DFT results

Ni2FeSi (P4/mmm) was studied in r²SCAN, where its electron occupation of the 3d subshell per nickel atom equals 8.9, its centroid of the occupied Ni 3d PDOS (E_F = 0) equals -2.33 eV, its electron occupation of the 3d subshell per iron atom equals 6.7, its centroid of the occupied Fe 3d PDOS (E_F = 0) equals -3.17 eV, its electron occupation of the 3p subshell per silicon atom equals 3.1 and its centroid of the occupied Si 3p PDOS (E_F = 0) equals -4.96 eV.

Within r²SCAN, GaAl14Si (Amm2) is found to have an electron occupation of the 4s subshell per gallium atom of 1.1, a centroid of the occupied Ga 4s PDOS (E_F = 0) of -5.81 eV, an electron occupation of the 4p subshell per gallium atom of 2.1, a centroid of the occupied Ga 4p PDOS (E_F = 0) of -4.63 eV, an electron occupation of the 3p subshell per aluminum atom of 2.0 and a centroid of the occupied Al 3p PDOS (E_F = 0) of -4.67 eV.

Within r2SCAN+rVV10, BaTeSe3 (Pnma) is found to have an electron occupation of the 5p subshell per barium atom of 6.0, a Ba 5p-band center vs. VBM (occupied states) of -12.58 eV, an electron occupation of the 5s subshell per tellurium atom of 1.8, a Te 5s-band center vs. VBM (occupied states) of -11.59 eV, an electron occupation of the 5p subshell per tellurium atom of 3.3 and an electron occupation of the 4p subshell per selenium atom of 4.8.

Within r2SCAN+rVV10, Al1 Cs1 Se4 Th1 (P2₁/m) is found to have an electron occupation of the 4p subshell per selenium atom of 4.7 and a Se 4p-band center vs. VBM (occupied states) of -1.97 eV.

YIr5Si2 (Immm) was studied in r²SCAN, where its electron occupation of the 4d subshell per yttrium atom equals 2.0, its centroid of the occupied Y 4d PDOS (E_F = 0) equals -2.87 eV, its electron occupation of the 5d subshell per iridium atom equals 8.0, its centroid of the occupied Ir 5d PDOS (E_F = 0) equals -3.19 eV, its electron occupation of the 3p subshell per silicon atom equals 2.7 and its centroid of the occupied Si 3p PDOS (E_F = 0) equals -4.88 eV.

3R graphite (C) was studied in r2SCAN+rVV10, where its electron occupation of the 2p subshell per carbon atom equals 2.9 and its centroid of the occupied C 2p PDOS (E_F = 0) equals -7.15 eV.

Within r2SCAN+rVV10, BaGe2S5 (Fd-3m) is found to have an electron occupation of the 5p subshell per barium atom of 6.0, a Ba 5p-band center vs. VBM (occupied states) of -12.00 eV, an electron occupation of the 4s subshell per germanium atom of 1.2, a Ge 4s-band center vs. VBM (occupied states) of -9.94 eV, an electron occupation of the 4p subshell per germanium atom of 2.2 and an electron occupation of the 3p subshell per sulfur atom of 4.7.

Within r²SCAN, CaAu4Zn2Sn (R-3m) is found to have an electron occupation of the 5p subshell per tin atom of 2.9 and a centroid of the occupied Sn 5p PDOS (E_F = 0) of -3.15 eV.